Calculated properties

| Compound | Symmetry | Functional | Calculated density [g/cm^3] | Decomposition energy ΔE$_{d}$ (compound minus competing phases) [meV/atom] | Energy of cohesion [eV/atom] | D(E$_{F}$) [per eV per atom] |
|---|---|---|---|---|---|---|
| NaSr$_{2}$Bi$_{7}$ intermetallic | Cmmm, no. 65 | DFT-r2SCAN | 8.56 | 61 | 2.50 | 0.45 |